Q: What does DFT (PBEsol) give for Al₆AgNi₃ (space group P3̄m1)?
A: The calculated bandgap energy is 0.00 eV.